Task: estimate the r2SCAN+rVV10 result for cubic antiperovskite Mn₃InN.
Answer: volume increase of the magnetic state relative to the nonmagnetic state 21.96 % and unit-cell deformation ΣM between spin-polarised and non-spin-polarised structures 4.09 %

Task: estimate the r²SCAN result for Ta₃W₆Mo (P4/mmm).
Answer: average surface energy of the equilibrium crystal shape 3.415 J m-2, equilibrium morphology flatness 1.03, elongation of the equilibrium crystal shape 1, Wulff shape sphericity Ψ 0.95 and ΔEf (5 nm particle) 0.321 eV per atom

Q: What does G0W0@r2SCAN give for N-melilite (Y₂Si₃O₃N₄)?
A: The calculated direct–fundamental quasiparticle gap difference (G₀W₀, electron–hole interaction neglected) is 0.71 eV.

Task: estimate the HSEsol result for RhBe₁₆Sn₇Ge₈As₃₂ (P2).
Answer: heat of formation -0.23 eV per atom

Task: estimate the r²SCAN result for CaMgTi₂O₆ (R3).
Answer: total magnetic moment per atom 0.00 μB per atom

Q: What does r²SCAN give for Sr₈Pa₃IrF₄₄ (P1)?
A: The calculated bandgap energy is 1.12 eV.

Task: estimate the r²SCAN result for RbHfTiN3 (Cmcm).
Answer: density 6.83 g/cm³, energy relative to competing phases 16 meV atom⁻¹ and cohesive energy 5.80 eV per atom

Q: What does r2SCANh give for ordered CdSn₀.₅Ge₀.₅Sb₀.₁₂₅P₁.₈₇₅ (P1)?
A: The calculated bandgap energy is 1.39 eV.

Task: estimate the r²SCAN result for Ca₁₃Al₁₄(110) surface (C2/m).
Answer: γ_surf 0.82 J m-2

Q: What does r2SCAN+U give for Ho₃Fe₅O₁₂ (Ia-3d) (remark: 4f moments left out)?
A: The maximum on-site magnetic moment is 3.97 μ_B, the net magnetization is 0.25 T and the ferromagnetic stabilization energy relative to the lowest competing magnetic order is -191 meV per magnetic atom.
In the lab, Ho3Fe5O12 (Ia-3d) shows an ordered moment of 8 μB (garnet, for Ho) and a saturation magnetisation of 0.0882 T (garnet, 298 K).

Task: estimate the r2SCAN+rVV10 result for CdI2-type hafnium disulfide.
Answer: wavenumber of the lowest optical phonon at the Γ point 158 1/cm and maximum zone-center phonon frequency with LO-TO splitting 335 1/cm

Task: estimate the r²SCAN result for zircon-type thorium germanate(100) surface.
Answer: valence band maximum below the vacuum level 7.29 eV